Task: estimate the HISS result for SiC (silicon carbide) (#36).
Answer: calculated HISS band gap 3.85 eV and calculated E_g^dir − E_g (HISS) 0.05 eV
Experiment gives SiC (phase not stated) a band gap of 3.0 eV (indirect).